Calculated properties

| Compound | Symmetry | Method | Result |
|---|---|---|---|
| YIrSi₃ | No. 107 | r²SCAN | D(EF) with spin-orbit interaction 0.24 per eV per atom; cohesive energy per atom with spin-orbit coupling (SOC) 5.71 eV per atom |
| Ni₆SnSi | No. 123 | r²SCAN | D(EF) with spin-orbit interaction 0.49 per eV per atom |
| LaMg₂Au₄In | No. 166 | r²SCAN | D(EF) with spin-orbit interaction 0.45 per eV per atom |
| Nb₂Pd₉Au | No. 123 | r²SCAN | D(EF) with spin-orbit interaction 0.26 per eV per atom |